Simulation summary

Within r2SCAN+rVV10, La2AlSe5 (P4/mmm) is found to have a volume per atom of 25.0 Å3/atom.
orthorhombic SrTcO3 was studied in GGA-PBEsol, where its volume per atom equals 12.1 Å3/atom.
Within r²SCAN, Be3Zn3P4 (Pm) is found to have a volume per atom of 16.0 Å3/atom.
Within r²SCAN, MgVO2 (P21/c) is found to have a volume per atom of 9.5 Å3/atom.